Σ11 (332) symmetrical tilt grain boundary with a [1-10] tilt axis in body-centered cubic iron by r2SCAN meta-GGA (remark: r2SCAN probably overstates its magnetism) -> shortest Fe-Fe distance 2.31 Å